First-principles data

* Al₂AsBi (11-20) surface (space group P3m1), 8.6 Å thick film: AM05 (remark: doubtful: it includes the strain energy of another functional's geometry) surface energy 0.39 J/m^2
* B1 HfN (001) surface, 13.5 Å thick film: LDA (VWN) (remark: doubtful: it includes the strain energy of another functional's geometry) surface energy 1.86 J/m^2
* GaAl₂N₃ (100) surface (space group Cmc2₁), 14.1 Å thick film: RPBE (remark: doubtful: it includes the strain energy of another functional's geometry) surface energy 2.27 J/m^2
* SiAl₂ (10-10) surface (space group P-3m1), 22.2 Å thick film: DFT (r2SCAN) (remark: doubtful: it includes the strain energy of another functional's geometry) surface energy 0.89 J/m^2
* rock-salt PbTe (110) surface, 13.6 Å thick film: DFT-PBEsol surface energy 0.35 J/m^2
* MnFeNi₂ (110) surface (space group Pmmm), 6.3 Å thick film: MEAM (force field) surface energy 1.74 J/m^2
* In₂CuIrSn₂ (11-20) surface (space group R-3m), 6.7 Å thick film: DFT-PBE (remark: doubtful: it includes the strain energy of another functional's geometry) surface energy 0.62 J/m^2
* PdNi4 (space group R-3m), (10-11) surface, 8.8 Å film: DFT-PBEsol surface energy 2.26 J/m^2
* GaAl2P3 (space group Imm2), (010) surface, 11.7 Å film: PET-OMAD-S (machine-learned potential) surface energy 1.05 J/m^2
* Ni (space group Fm-3m), (111) surface, 5.9 Å film: EAM (force field) surface energy 1.44 J/m^2 [experiment: Ni (Fm-3m): mean surface energy 2.385 J/m² (high temperature, printed temperature unit doubtful)]
* B20 MnSi (001) surface, 8.9 Å thick film: MACE-MPA-0 (machine-learned potential) surface energy 1.97 J/m^2
* RuSeTe (space group Pmn21), (100) surface, 5.9 Å film: DFT (LDA) (remark: doubtful: it includes the strain energy of another functional's geometry) surface energy 1.53 J/m^2
* KLaHf2O6 (space group Imm2), (100) surface, 11.7 Å film: SevenNet-0 (machine-learned potential) surface energy 0.97 J/m^2
* SnS2 (space group I-42d), (110) surface, 5.7 Å film: CHGNet 0.3.0 (machine-learned potential) surface energy 0.09 J/m^2
* SrPtSi (001) surface (space group P2₁3), 12.9 Å thick film: PET-MAD-S 1.6 (machine-learned potential) surface energy 1.15 J/m^2
* WMoO5 (space group Amm2), (010) surface, 9.3 Å film: vdW-DF2 (remark: doubtful: it includes the strain energy of another functional's geometry) surface energy 0.75 J/m^2
* orthorhombic NiSi (100) surface (space group Pnma), 7.7 Å thick film: RPBE surface energy 2.03 J/m^2
* CoAl (11-20) surface (space group P-6m2), 6.8 Å thick film: DFT (LDA) (remark: doubtful: it includes the strain energy of another functional's geometry) surface energy 2.50 J/m^2
* AlGa₂P₃ (100) surface (space group Cmc2₁), 11.6 Å thick film: rSCAN (remark: doubtful: it includes the strain energy of another functional's geometry) surface energy 0.78 J/m^2
* NbP (space group I41md), (110) surface, 10.6 Å film: DFT (r2SCAN) (remark: doubtful: it includes the strain energy of another functional's geometry) surface energy 2.24 J/m^2
* SrSi₂ (001) surface (space group P4₃32), 6.5 Å thick film: DFT-PBEsol surface energy 0.95 J/m^2
* baddeleyite-type TaNO (010) surface, 5.1 Å thick film: WC (remark: doubtful: it includes the strain energy of another functional's geometry) surface energy 3.15 J/m^2
* ZnSiN₂ (11-20) surface (space group P3m1), 7.7 Å thick film: DFT (LDA) (remark: doubtful: it includes the strain energy of another functional's geometry) surface energy 1.41 J/m^2
* Fe₂PtPd (110) surface (space group Pmmm), 4.3 Å thick film: DFT-PBE (remark: doubtful: it includes the strain energy of another functional's geometry) surface energy 1.64 J/m^2